Calculated properties

Calculations on the aqueous oxidation of the Si-Si bond of SiHF2-SiH3 (a cluster model of silicon) by HO2⁻ (3 further explicit waters, etchant at 1 mol/L, an alternative to the lowest path found, multistep oxidation) with LC-ωPBE-D3(BJ)/SMD//B3LYP-D4 (remark: this method missed its lab check; rough, as a constrained structure stands in for a saddle) yield a Gibbs energy barrier at 25 °C (largest rise from the reactants or any minimum reached first) of 76.7 kJ/mol.